Computed values

Nb2AsP (P-6m2, no. 187); PBEsol; ρ0λ averaged over transport directions 47.72 10⁻¹⁶ Ω m²; product of resistivity and electron mean free path in the ab plane 63.09 10⁻¹⁶ Ω m²; c-axis resistivity–mean free path product 32.09 10⁻¹⁶ Ω m²; Poisson's ratio νH in the Hill approximation 0.245; longitudinal acoustic velocity (polycrystalline average) 6.763 km/s; isotropic aggregate VS 3.933 km/s
NbRuCo2 (P4/mmm, no. 123); PBEsol; ρ0λ averaged over transport directions 6.357 10⁻¹⁶ Ω m²; product of resistivity and electron mean free path in the ab plane 6.888 10⁻¹⁶ Ω m²; c-axis resistivity–mean free path product 5.508 10⁻¹⁶ Ω m²; Poisson's ratio νH in the Hill approximation 0.285; longitudinal acoustic velocity (polycrystalline average) 6.625 km/s; isotropic aggregate VS 3.634 km/s
HfNbN2 (P-6m2, no. 187); r2SCAN; ρ0λ averaged over transport directions 13.52 10⁻¹⁶ Ω m²; product of resistivity and electron mean free path in the ab plane 18.78 10⁻¹⁶ Ω m²; c-axis resistivity–mean free path product 8.661 10⁻¹⁶ Ω m²; Poisson's ratio νH in the Hill approximation 0.256; longitudinal acoustic velocity (polycrystalline average) 6.899 km/s; isotropic aggregate VS 3.949 km/s
AlB2-type molybdenum diboride; r2SCAN; ρ0λ averaged over transport directions 5.202 10⁻¹⁶ Ω m²; product of resistivity and electron mean free path in the ab plane 5.543 10⁻¹⁶ Ω m²; c-axis resistivity–mean free path product 4.631 10⁻¹⁶ Ω m²; Poisson's ratio νH in the Hill approximation 0.266; longitudinal acoustic velocity (polycrystalline average) 8.557 km/s; isotropic aggregate VS 4.834 km/s
SbAuPdSn (P3m1, no. 156); PBEsol; ρ0λ averaged over transport directions 11.60 10⁻¹⁶ Ω m²; product of resistivity and electron mean free path in the ab plane 10.28 10⁻¹⁶ Ω m²; c-axis resistivity–mean free path product 15.62 10⁻¹⁶ Ω m²; Poisson's ratio νH in the Hill approximation 0.371; longitudinal acoustic velocity (polycrystalline average) 3.699 km/s; isotropic aggregate VS 1.674 km/s
Ir2RhPt (I4/mmm); r2SCAN; ρ0λ averaged over transport directions 4.077 10⁻¹⁶ Ω m²; product of resistivity and electron mean free path in the ab plane 3.993 10⁻¹⁶ Ω m²; c-axis resistivity–mean free path product 4.256 10⁻¹⁶ Ω m²; Poisson's ratio νH in the Hill approximation 0.278; longitudinal acoustic velocity (polycrystalline average) 5.300 km/s; isotropic aggregate VS 2.940 km/s
TaNbSi (P3m1, no. 156); r2SCAN; ρ0λ averaged over transport directions 14.26 10⁻¹⁶ Ω m²; product of resistivity and electron mean free path in the ab plane 12.64 10⁻¹⁶ Ω m²; c-axis resistivity–mean free path product 19.15 10⁻¹⁶ Ω m²; Poisson's ratio νH in the Hill approximation 0.386; longitudinal acoustic velocity (polycrystalline average) 4.816 km/s; isotropic aggregate VS 2.078 km/s
vanadium diboride (VB2) (P6/mmm, no. 191), on the lattice of TaB2; PBEsol; ρ0λ averaged over transport directions 7.511 10⁻¹⁶ Ω m²; product of resistivity and electron mean free path in the ab plane 8.257 10⁻¹⁶ Ω m²; c-axis resistivity–mean free path product 6.361 10⁻¹⁶ Ω m²; Poisson's ratio νH in the Hill approximation 0.119; longitudinal acoustic velocity (polycrystalline average) 8.802 km/s; isotropic aggregate VS 5.790 km/s
HfNbN (P3m1, no. 156); PBEsol; ρ0λ averaged over transport directions 30.71 10⁻¹⁶ Ω m²; product of resistivity and electron mean free path in the ab plane 33.24 10⁻¹⁶ Ω m²; c-axis resistivity–mean free path product 26.67 10⁻¹⁶ Ω m²; Poisson's ratio νH in the Hill approximation 0.279; longitudinal acoustic velocity (polycrystalline average) 5.869 km/s; isotropic aggregate VS 3.250 km/s
Ru3Ag (P4/mmm, no. 123); PBEsol; ρ0λ averaged over transport directions 5.084 10⁻¹⁶ Ω m²; product of resistivity and electron mean free path in the ab plane 4.095 10⁻¹⁶ Ω m²; c-axis resistivity–mean free path product 9.838 10⁻¹⁶ Ω m²; Poisson's ratio νH in the Hill approximation 0.298; longitudinal acoustic velocity (polycrystalline average) 5.788 km/s; isotropic aggregate VS 3.107 km/s
HfZrCAs (P3m1, no. 156); PBEsol; ρ0λ averaged over transport directions 13.90 10⁻¹⁶ Ω m²; product of resistivity and electron mean free path in the ab plane 10.95 10⁻¹⁶ Ω m²; c-axis resistivity–mean free path product 30.21 10⁻¹⁶ Ω m²; Poisson's ratio νH in the Hill approximation 0.369; longitudinal acoustic velocity (polycrystalline average) 4.982 km/s; isotropic aggregate VS 2.270 km/s
LaCu2 (P6/mmm, no. 191); r2SCAN; ρ0λ averaged over transport directions 11.33 10⁻¹⁶ Ω m²; product of resistivity and electron mean free path in the ab plane 9.919 10⁻¹⁶ Ω m²; c-axis resistivity–mean free path product 15.81 10⁻¹⁶ Ω m²; Poisson's ratio νH in the Hill approximation 0.392; longitudinal acoustic velocity (polycrystalline average) 3.644 km/s; isotropic aggregate VS 1.538 km/s
TaNbC2 (P-6m2); r2SCAN; ρ0λ averaged over transport directions 7.335 10⁻¹⁶ Ω m²; product of resistivity and electron mean free path in the ab plane 6.245 10⁻¹⁶ Ω m²; c-axis resistivity–mean free path product 11.27 10⁻¹⁶ Ω m²; Poisson's ratio νH in the Hill approximation 0.323; longitudinal acoustic velocity (polycrystalline average) 6.466 km/s; isotropic aggregate VS 3.307 km/s
MoCo2Al (P4/mmm, no. 123); r2SCAN; ρ0λ averaged over transport directions 12.46 10⁻¹⁶ Ω m²; product of resistivity and electron mean free path in the ab plane 11.75 10⁻¹⁶ Ω m²; c-axis resistivity–mean free path product 14.18 10⁻¹⁶ Ω m²; Poisson's ratio νH in the Hill approximation 0.238; longitudinal acoustic velocity (polycrystalline average) 7.238 km/s; isotropic aggregate VS 4.242 km/s
TaNbMo2 (P4/mmm, no. 123); PBEsol; ρ0λ averaged over transport directions 6.618 10⁻¹⁶ Ω m²; product of resistivity and electron mean free path in the ab plane 6.584 10⁻¹⁶ Ω m²; c-axis resistivity–mean free path product 6.689 10⁻¹⁶ Ω m²; Poisson's ratio νH in the Hill approximation 0.334; longitudinal acoustic velocity (polycrystalline average) 5.514 km/s; isotropic aggregate VS 2.754 km/s
NbMo2 (I4/mmm); PBEsol; ρ0λ averaged over transport directions 7.986 10⁻¹⁶ Ω m²; product of resistivity and electron mean free path in the ab plane 7.604 10⁻¹⁶ Ω m²; c-axis resistivity–mean free path product 8.880 10⁻¹⁶ Ω m²; Poisson's ratio νH in the Hill approximation 0.315; longitudinal acoustic velocity (polycrystalline average) 6.266 km/s; isotropic aggregate VS 3.257 km/s
WMoC (P3m1); r2SCAN; ρ0λ averaged over transport directions 7.867 10⁻¹⁶ Ω m²; product of resistivity and electron mean free path in the ab plane 8.951 10⁻¹⁶ Ω m²; c-axis resistivity–mean free path product 6.332 10⁻¹⁶ Ω m²; Poisson's ratio νH in the Hill approximation 0.278; longitudinal acoustic velocity (polycrystalline average) 6.367 km/s; isotropic aggregate VS 3.530 km/s
NiAs-type scandium monotelluride; PBEsol; ρ0λ averaged over transport directions 17.41 10⁻¹⁶ Ω m²; product of resistivity and electron mean free path in the ab plane 21.82 10⁻¹⁶ Ω m²; c-axis resistivity–mean free path product 12.40 10⁻¹⁶ Ω m²; Poisson's ratio νH in the Hill approximation 0.282; longitudinal acoustic velocity (polycrystalline average) 4.504 km/s; isotropic aggregate VS 2.483 km/s
WMoCSi (P3m1, no. 156); PBEsol; ρ0λ averaged over transport directions 15.43 10⁻¹⁶ Ω m²; product of resistivity and electron mean free path in the ab plane 19.03 10⁻¹⁶ Ω m²; c-axis resistivity–mean free path product 11.20 10⁻¹⁶ Ω m²; Poisson's ratio νH in the Hill approximation 0.252; longitudinal acoustic velocity (polycrystalline average) 6.919 km/s; isotropic aggregate VS 3.982 km/s
HfVN2 (R3m); r2SCAN; ρ0λ averaged over transport directions 20.56 10⁻¹⁶ Ω m²; product of resistivity and electron mean free path in the ab plane 18.79 10⁻¹⁶ Ω m²; c-axis resistivity–mean free path product 25.33 10⁻¹⁶ Ω m²
TiVC2 (P4/mmm, no. 123); r2SCAN; ρ0λ averaged over transport directions 9.248 10⁻¹⁶ Ω m²; product of resistivity and electron mean free path in the ab plane 10.14 10⁻¹⁶ Ω m²; c-axis resistivity–mean free path product 7.864 10⁻¹⁶ Ω m²; Poisson's ratio νH in the Hill approximation 0.200; longitudinal acoustic velocity (polycrystalline average) 10.39 km/s; isotropic aggregate VS 6.364 km/s
BaAlGa (P-6m2, no. 187); PBEsol; ρ0λ averaged over transport directions 25.49 10⁻¹⁶ Ω m²; product of resistivity and electron mean free path in the ab plane 21.37 10⁻¹⁶ Ω m²; c-axis resistivity–mean free path product 41.54 10⁻¹⁶ Ω m²; Poisson's ratio νH in the Hill approximation 0.234; longitudinal acoustic velocity (polycrystalline average) 4.060 km/s; isotropic aggregate VS 2.392 km/s
AgCuTi (P3m1, no. 156); PBEsol; ρ0λ averaged over transport directions 9.249 10⁻¹⁶ Ω m²; product of resistivity and electron mean free path in the ab plane 8.202 10⁻¹⁶ Ω m²; c-axis resistivity–mean free path product 12.42 10⁻¹⁶ Ω m²; Poisson's ratio νH in the Hill approximation 0.391; longitudinal acoustic velocity (polycrystalline average) 4.519 km/s; isotropic aggregate VS 1.913 km/s
WSiC2 (P3m1, no. 156); r2SCAN; ρ0λ averaged over transport directions 17.46 10⁻¹⁶ Ω m²; product of resistivity and electron mean free path in the ab plane 16.68 10⁻¹⁶ Ω m²; c-axis resistivity–mean free path product 19.29 10⁻¹⁶ Ω m²; Poisson's ratio νH in the Hill approximation 0.281; longitudinal acoustic velocity (polycrystalline average) 6.855 km/s; isotropic aggregate VS 3.782 km/s
HfTaC2 (P4/mmm); PBEsol; ρ0λ averaged over transport directions 9.771 10⁻¹⁶ Ω m²; product of resistivity and electron mean free path in the ab plane 10.23 10⁻¹⁶ Ω m²; c-axis resistivity–mean free path product 8.962 10⁻¹⁶ Ω m²; Poisson's ratio νH in the Hill approximation 0.200; longitudinal acoustic velocity (polycrystalline average) 6.551 km/s; isotropic aggregate VS 4.011 km/s
TiTaRuAl (P4mm, no. 99); PBEsol; ρ0λ averaged over transport directions 9.016 10⁻¹⁶ Ω m²; product of resistivity and electron mean free path in the ab plane 7.037 10⁻¹⁶ Ω m²; c-axis resistivity–mean free path product 20.62 10⁻¹⁶ Ω m²; Poisson's ratio νH in the Hill approximation 0.320; longitudinal acoustic velocity (polycrystalline average) 5.102 km/s; isotropic aggregate VS 2.628 km/s
Li3Au (Fm-3m, no. 225), +3% uniaxial strain along [001], other dimensions held; PBEsol (remark: doubtful: the differences between the cells may be largely numerical noise or rounding); ρ0λ averaged over transport directions 12.33 10⁻¹⁶ Ω m²; product of resistivity and electron mean free path in the ab plane 12.29 10⁻¹⁶ Ω m²; c-axis resistivity–mean free path product 12.42 10⁻¹⁶ Ω m²
VNbCB (P3m1, no. 156); PBEsol; ρ0λ averaged over transport directions 7.790 10⁻¹⁶ Ω m²; product of resistivity and electron mean free path in the ab plane 7.842 10⁻¹⁶ Ω m²; c-axis resistivity–mean free path product 7.687 10⁻¹⁶ Ω m²; Poisson's ratio νH in the Hill approximation 0.261; longitudinal acoustic velocity (polycrystalline average) 8.542 km/s; isotropic aggregate VS 4.858 km/s
HfWN (P3m1, no. 156); r2SCAN; ρ0λ averaged over transport directions 12.98 10⁻¹⁶ Ω m²; product of resistivity and electron mean free path in the ab plane 13.33 10⁻¹⁶ Ω m²; c-axis resistivity–mean free path product 12.33 10⁻¹⁶ Ω m²; Poisson's ratio νH in the Hill approximation 0.281; longitudinal acoustic velocity (polycrystalline average) 5.367 km/s; isotropic aggregate VS 2.963 km/s
HfZrN2 (P4/mmm, no. 123); r2SCAN; ρ0λ averaged over transport directions 6.608 10⁻¹⁶ Ω m²; product of resistivity and electron mean free path in the ab plane 6.610 10⁻¹⁶ Ω m²; c-axis resistivity–mean free path product 6.604 10⁻¹⁶ Ω m²; Poisson's ratio νH in the Hill approximation 0.253; longitudinal acoustic velocity (polycrystalline average) 6.835 km/s; isotropic aggregate VS 3.932 km/s
TiCu2Al (P4mm, no. 99); PBEsol; ρ0λ averaged over transport directions 10.43 10⁻¹⁶ Ω m²; product of resistivity and electron mean free path in the ab plane 10.78 10⁻¹⁶ Ω m²; c-axis resistivity–mean free path product 9.797 10⁻¹⁶ Ω m²; Poisson's ratio νH in the Hill approximation 0.349; longitudinal acoustic velocity (polycrystalline average) 5.678 km/s; isotropic aggregate VS 2.732 km/s
CuIr (P-3m1, no. 164); PBEsol; ρ0λ averaged over transport directions 6.680 10⁻¹⁶ Ω m²; product of resistivity and electron mean free path in the ab plane 6.241 10⁻¹⁶ Ω m²; c-axis resistivity–mean free path product 7.772 10⁻¹⁶ Ω m²; Poisson's ratio νH in the Hill approximation 0.312; longitudinal acoustic velocity (polycrystalline average) 4.956 km/s; isotropic aggregate VS 2.593 km/s